When the Ir_Hf defect in hafnon (HfSiO4) is calculated with DD-RSH-CAM (remark: this charge state isn't settled), the d_min(Ir–O), q = -3 is 2.08 Å, the iridium displacement from the lattice site in the -3 charge state is 0.71 Å, the d_min(Ir–O), q = -5 is 2.08 Å and the iridium displacement from the lattice site in the -5 charge state is 0.76 Å.
We ran r²SCAN on a Ga atom (with a share of the trapped electrons; neighbours O at 1.92, 1.94 and 2.05 Å; nearest metal In at 2.87 Å; 2.45 Å from the defect) at interstitial H (charge -1; as a hydroxyl; nearest metals Ga at 2.4 Å, Ga at 2.5 Å, In at 2.6 Å, In at 2.7 Å and Zn at 3.2 Å) in a-InGaZnO (In:Ga:Zn = 3:1:2) (remark: a learned potential made the glass; it may ionize in a larger cell; metals trap two of the electrons, and in HSE06 such forms are almost never as stable as charge +1) and found that its Δns in the atomic sphere relative to the same atom without the defect is 0.19.
We ran harmonic transition-state theory on optB88-vdW//rev-vdW-DF2 on the reaction H2* → 2 H* on Ir(111) precovered with 5.8 N per nm² (1.03 nm² cell) (remark: the same calculation in rev-vdW-DF2 missed its lab check on clean surfaces' barriers; a stray imaginary mode, so a lower structure may lie near; the saddle is mainly another motion than the bond's breaking) and found that its base-10 logarithm of the forward reaction rate constant in s⁻¹ at 200 °C is 11.1, its base-10 logarithm of the forward reaction rate constant in s⁻¹ at 300 °C is 11.1 and its base-10 logarithm of the forward reaction rate constant in s⁻¹ at 400 °C is 11.2.
When Ba on Zr's site in monoclinic ZrO2 (P21/c) (net spin 1 μB at charge +1 and 0 μB at charge 0) is calculated with DD-r2SCAN (remark: the same atoms are lower as another defect; from an extrapolated curve; such values missed their lab check), the structural relaxation energy of the q = +1 state from the atomic positions of the q = 0 state is 1.24 eV and the Huang–Rhys S of the final charge state +1 after a vertical transition at the geometry of charge state 0 is 29.
When the band of the Si-O stretch of OH bonded to Si (mixed with the motion of the slab's own bonds; one mode per cell) at the reacting site before the step O-MoCl4* + H2S → O-MoCl3(SH)* + HCl (earlier: MoCl5 binds at O-H and loses Cl as HCl) on (101) surface of α-cristobalite SiO2 with 4.9 Q³ silanols/nm² (computational cell 1.6 nm² in area) is calculated with GGA-PBEsol (remark: not checked against measurements), the surface-normal component of the infrared intensity per cell is 21 km/mol.
We ran GGA-PBEsol on Sn at the coincidence interface of Mo(110) with Ti(0001) (one solute atom per 1.05 nm², matched at 15:14 surface cells, rotated by 0.4°, Ti strained by 1.4% and -0.6%) (remark: the same calculation in r2SCAN missed its lab check; an idealized interface, with no sites tried inside the Ti; the partner has distorted; a lower, rearranged form isn't counted) and found that its Δ(2γ_int) per solute atom in the Rice-Wang model, solute on the Ti fracture surface (negative = embrittling) is -0.91 eV.
We ran r²SCAN on the recoil ejection of NH from the surface of AlN(10-10), with one NH2 on each top Al and one H on each top N (kick along the outward normal to the group NH as a whole, which has 3 N-Al bonds to the surface and whose N lies 2.61 Å below the highest atom, 0.93 nm² cell at 0 K) (remark: on a coarse k-mesh that may miss the band edges) and found that its theoretical slab Eg before the momentum kick is 4.26 eV.
When ZnO, layered hexagonal, buckling suppressed by constraint, Ca dopant on 8.33% of cation sites (Zn44Ca4O48 SQS supercell, one configuration, coherent with wurtzite (0001) at +2% biaxial strain) is calculated with r2SCAN+rVV10, the mean qB(Zn) is 1.30 e, the mean qB(Ca) is 1.51 e and the mean qB(O) is -1.32 e.